Task: estimate the DD-RSH-CAM result for the Mg$_{Sb}$ defect in stibnite antimony trisulfide (space group Pnma) (4c Wyckoff site, 6 S neighbors, mean distance 2.84 Å).
Answer: distance from the Mg atom to its nearest neighbour, S (charge +1) 2.47 Å, displacement of the Mg atom from the lattice site (charge +1) 0.81 Å, distance from the Mg atom to its nearest neighbour, S (charge -1) 2.47 Å and displacement of the Mg atom from the lattice site (charge -1) 0.34 Å